When Ti replacing Ru at the Σ7 (321) symmetric tilt boundary about [-111] in CsCl-type RuAl (one solute atom per 1.00 nm²) is calculated with r2SCAN meta-GGA (remark: not checked against measurements), the energy of the solute at its most stable segregation site minus that on a substitutional site in bulk RuAl is -0.61 eV.